Computed values

niobium selenide (Nb2Se) in P4/nmm, #129 was studied in LDA (VWN), where its density of states within about 0.4 eV of the Fermi energy equals 0.616 states/eV per atom.
Ti2WMoS2Se6 in Pmm2, #25 (biaxial ε∥ = +1%, (010) plane) was studied in DFT-r2SCAN, where its density of states within about 0.4 eV of the Fermi energy equals 0.491 states/eV per atom.